Calculated properties

clean platinum (111) versus OH-terminated amorphous SiO2 (4.1 OH/nm²), initial uptake of tricarbonyl(trimethylenemethane)ruthenium after the inhibitor trimethoxy(propyl)silane (100 Pa; a layer with a one-molecule gap in each cell wherever it stays), under 10 Pa of precursor; transition-state theory on optB88-vdW//r2SCAN+rVV10 (no better than guessing on published processes) (remark: r2SCAN+rVV10 missed its lab check on sticking probabilities; first steps on ideal surfaces, not a film's selectivity; one patch of a glass that a learned potential made; the limits are for a further step that takes 1 s or no time; the reference surface relaxed to a lower form; the slab has a lower form; this approach missed its lab check on selectivity; uptake on Pt(111) is rough); lower bound on the base-10 logarithm of the uptake rate on Pt(111) relative to SiO2 at 250 °C: 9.5; lower bound on the base-10 logarithm of the uptake rate on Pt(111) relative to SiO2 at 350 °C: 8.8; log10(uptake rate on Pt(111) / uptake rate on SiO2) at 250 °C, upper limit: 13.6; log10(uptake rate on Pt(111) / uptake rate on SiO2) at 350 °C, upper limit: 12.3